harmonic transition-state theory on RPBE//rev-vdW-DF2 gives the reaction MoH2Cp2* + H* → MoH2(Cp)* + CpH* on Mo(111) (remark: an adsorbate's ring lies on the surface, and has nearly left its metal; the saddle is only one stage's, and another may be higher; the barrier may be far too high, as the path may not begin at the reactant's lowest pose; DFT didn't follow the whole path) a log10 of the forward rate coefficient in s⁻¹ per surface site at 200 °C, for unit coverages of the reactants of -6.0, a log10 of the forward rate coefficient in s⁻¹ per surface site at 300 °C, for unit coverages of the reactants of -2.7 and a log10 of the forward rate coefficient in s⁻¹ per surface site at 400 °C, for unit coverages of the reactants of -0.3.
PBEsol gives a single Pt atom adsorbed on monolayer 1T-SnS<sub>2</sub> (remark: the same calculation in r2SCAN+rVV10 missed its lab check on barriers) a lowest hopping diffusion barrier of 1.705 eV.
r2SCAN predicts that the MnP-type NiSi (101) twin boundary with Al in place of Si (0.99 solute atoms per nm²) (remark: a lower structure may exist) has a minimum Al-Ni distance of 2.39 angstrom, a minimum Al-Si distance of 2.71 angstrom, a Q<sub>Bader</sub> of solute Al of 1.95 e and a dilation normal to the GB plane relative to the clean GB of 0.01 angstrom.
r2SCAN-D4/SMD//B3LYP-D4 predicts that acid hydrolysis of the Si–O bond in the SiO<sub>2</sub> cluster model Si(OSiH<sub>3</sub>)F<sub>2</sub>-OSiH<sub>3</sub> by aqueous H<sub>3</sub>O⁺ (2 further explicit waters, etchant at 1 mol/L, associative path) (remark: this method missed its lab check; probably too high, as the hydronium must stay beside the bond) has a ΔG(separated reactants → reactant complex) at 25 °C of 33.4 kJ/mol, a free energy of the Si–O bond-forming transition state TS1 relative to the isolated reactants at 25 °C of 78.4 kJ/mol, a Gibbs free energy at 25 °C of adduct intermediate Int1 referenced to the infinitely separated reactants of 72.6 kJ/mol, a ΔG(separated reactants → TS2) at 25 °C (H transfer) of 72.2 kJ/mol, a second-intermediate free energy referenced to the free reactants (adduct, 25 °C) of 75.8 kJ/mol and a relative free energy ΔG of the adduct INT3 at 25 °C with the separated reactants as reference of 79.5 kJ/mol.
harmonic transition-state theory on rev-vdW-DF2 predicts that the reaction (Cp)* → cyclo[CCHCHCHCH]* + H* on Mo/N-terminated β-Mo2N(001) (remark: this method missed its lab check on barriers) has a log10 of the forward rate constant in s⁻¹ at 200 °C of 7.8, a log10 of the forward rate constant in s⁻¹ at 300 °C of 8.8, a log10 of the forward rate constant in s⁻¹ at 400 °C of 9.4 and a log10 of the reverse rate constant in s⁻¹ at 300 °C, per site at unit coverages of 5.8.
HSE06 predicts that an O vacancy near the interface of Al2SiO5 on GaN(0001) (3.7 Å into the amorphous Al2SiO5 from interface 2, the N face, (000-1), of GaN against Al2SiO5, at a site bonded to 1 Al + 1 Si) (remark: one site in one model; this method missed its lab check) has a Fermi-contact term A<sub>iso</sub> for Si-29, atom of highest spin density, q = +1 of -1087.3 MHz.
PBEsol gives bismuth at the coincidence-lattice interface of molybdenum (110) with the titanium-terminated (111) face of TiN (one solute atom per 0.98 nm², matched at 14:13 surface cells, rotated by 0.8°, TiN strained by 0.2% and -2.7%) (remark: not checked against measurements; an idealized interface, with no sites tried inside the TiN) a solute binding energy at the most stable site relative to a substitutional site in bulk Mo, negative if bound of -1.19 eV.
RPBE//r2SCAN+rVV10 predicts that the etch reaction ScF3(s) + 2 N2H4(g) → ScF3(N2H4)2(g) of ScF<sub>3</sub> (bulk) [Pm-3m] (remark: only r2SCAN+rVV10 has a lab check's verdict) has an overall ΔE per removed atom of 0.52 eV.
harmonic transition-state theory on optB88-vdW//rev-vdW-DF2 predicts that SiBr<sub>4</sub>* → SiBr<sub>3</sub>* + Br* on the Mo/Si-terminated (110) surface of tetragonal MoSi<sub>2</sub> (remark: the same calculation in rev-vdW-DF2 missed its lab check on barriers; the barrier may be too low, as DFT didn't follow the whole path) has a log10 of the forward rate constant in s⁻¹ at 200 °C of 8.9, a log10 of the forward rate constant in s⁻¹ at 300 °C of 9.5, a log10 of the forward rate constant in s⁻¹ at 400 °C of 9.9, a log10 of the reverse rate constant in s⁻¹ at 300 °C, per site at unit coverages of 4.2 and a log10 of the probability of reaction per surface impingement from the gas at 300 °C of 0.0.
r2SCAN+rVV10 predicts that Ti-alloyed polar Pca2₁ ZrO<sub>2</sub> with Ti on 12.5% of cation sites ((111) film at 0% biaxial strain, one quasi-random Zr28Ti4O64 cell, uniform polarization reversal through the tetragonal structure) (remark: not checked against measurements) has a barrier height for polarization switching of 36.5 meV per formula unit, an energy of the polarization-reversed state with respect to the starting state, for a fixed dopant arrangement of 4.0 meV per formula unit, a P<sub>s</sub> along c (ΔP/2) of 51.8 μC/cm² and an OOP spontaneous polarization of 30.2 μC/cm².
r2SCAN gives Zn-site-doped InGaZnO<sub>4</sub> (R3m, Ti/(Ti + Zn) = 4 at.%, N_Ti = 4.9×10²⁰ cm⁻³) (crystal with Ga and Zn in separate layers, periodic array of neutral dopants, at the undoped r2SCAN lattice, no spin-orbit coupling) (remark: not checked against measurements) an E<sub>V</sub>(doped) − E<sub>V</sub>(undoped) with the host cores aligned of -0.021 eV, a spectral weight P<sub>Km</sub>(k) of the valence band edge state of 82 %, a proportion of the VBM wavefunction residing on Ti of 0.1 %, a dopant-induced CB edge shift (host-core reference) of -0.019 eV, a band-unfolding weight of the CBM state of 99 % and a Ti contribution to the conduction band minimum of 0.2 %.
r2SCAN molecular dynamics predicts that one impact of a neutral 25 eV Kr atom on bare Cu(111) surface (incident along the normal, aimed at a point 0.1 Å from the highest Cu atom, on a line that passes 0.10 Å from Cu at the top and 1.36 Å from Cu 2.1 Å below the top, slab at 0 K, depths below the host's highest atom, negative above it) (remark: one trajectory, not a mean) has a projectile d<sub>NN</sub> (t = 78 fs) of 2.71 angstrom, a projectile d<sub>NN</sub> (t = 121.3 fs) of 2.91 angstrom, a projectile d<sub>NN</sub> (t = 206.9 fs) of 3.48 angstrom, a projectile d<sub>NN</sub> (t = 331.8 fs) of 3.21 angstrom, a projectile d<sub>NN</sub> (t = 459 fs) of 3.20 angstrom and a projectile d<sub>NN</sub> (t = 542.7 fs) of 4.51 angstrom.